DFT results

With r2SCAN, we obtain for hcp Ru (11-21)[1-100] symmetric tilt grain boundary containing Nb (substitutional at the most open Ru site, one solute per 0.84 nm²) (remark: this method missed its lab check) a segregation energy ΔE_seg from a bulk Ru substitutional site (negative if bound) of -0.36 eV. With r2SCAN, we obtain for Mn at the coincidence interface of Ru(0001) with TiN(001) (one solute atom per 1.01 nm², matched at 16:11 surface cells, rotated by 4.3°, TiN strained by 3.1% and -0.2%) (remark: not checked against measurements; an idealized interface, with no sites tried inside the TiN) a lowest segregation energy, referenced to a substitutional site in bulk Ru (negative values favour segregation) of -0.51 eV. With RPBE, we obtain for tin at the (0001)/(0001) ruthenium–titanium coincidence interface (one impurity atom per 1.01 nm², near-coincidence match of 16:13 surface cells, in-plane rotation 13.9°, misfit accommodated by straining the titanium 2.2% and 2.2%) (remark: not checked against measurements; an idealized interface, with no sites tried inside the Ti) a lowest segregation energy, referenced to a substitutional site in bulk Ru (negative values favour segregation) of -0.55 eV. With PBEsol, we obtain for Cl at the Ru(0001)/O-terminated α-quartz SiO2(0001) coincidence interface (areal solute density 1/0.82 nm⁻², commensurate 13:4 surface cells, θ = 13.9°, ε(SiO2) = -0.9%, -0.9%) (remark: not checked against measurements; an idealized interface, with no sites tried inside the SiO2; a lower, rearranged form isn't counted; may depend strongly on the coverage) a lowest segregation energy, referenced to a substitutional site in bulk Ru (negative values favour segregation) of -3.60 eV. Calculations on Nb at the Ru(0001)/β-Si3N4(0001) coincidence interface (areal solute density 1/1.58 nm⁻², commensurate 25:3 surface cells, θ = 30°, ε(Si3N4) = 2.6%, 2.6%) with r2SCAN (remark: not checked against measurements; an idealized interface, with no sites tried inside the Si3N4) yield a lowest segregation energy, referenced to a substitutional site in bulk Ru (negative values favour segregation) of -1.17 eV. Calculations on Mn dopant at the coincidence-site-lattice interface between Ru(0001) and two stacked graphene sheets (solute at the most compressed Ru position (substitutional), 0.82 nm² per solute, 13:16 matched surface cells, 13.9° in-plane twist, -1% and -1% strain on graphene) with r2SCAN+rVV10 (remark: not checked against measurements; an idealized interface, with no sites tried inside the graphene) yield a segregation energy ΔE_seg from a bulk Ru substitutional site (negative if bound) of -0.52 eV. With r2SCAN, we obtain for Ge at the coincidence interface of Ru(0001) with bcc Ta(110) (solute replacing Ru at its most open site, area per solute 0.76 nm², 6:5 surface unit-cell matching, misorientation 19.5°, Ta ε = 0.2% / -1.8%) (remark: not checked against measurements; an idealized interface, with no sites tried inside the Ta) a segregation energy ΔE_seg from a bulk Ru substitutional site (negative if bound) of -0.47 eV. Calculations on magnesium at the coincidence-lattice interface between Ru(0001) and the Si-terminated (111) face of cubic 3C-SiC (areal solute density 1/0.76 nm⁻², commensurate 4:3 surface cells, θ = 30°, ε(SiC) = 1.4%, 1.4%) with r2SCAN (remark: not checked against measurements; an idealized interface, with no sites tried inside the SiC) yield a lowest segregation energy, referenced to a substitutional site in bulk Ru (negative values favour segregation) of -1.19 eV.